Calculated properties

At the PET-OMAD-S (machine-learned potential) level, L12 TiRh₃ (uniaxially strained by -3% along [001]) shows an energy relative to the unstrained cell of 9.012 meV/atom and a uniaxial stress, positive in tension of -6.822 GPa. At the DFT (LDA) level, Ag2HgSnS2Se2 (space group Fmm2) (+2.4% biaxial strain in the (001) plane) shows an energy relative to the unstrained cell of 3.997 meV/atom and a mean in-plane stress, positive in tension of 1.062 GPa.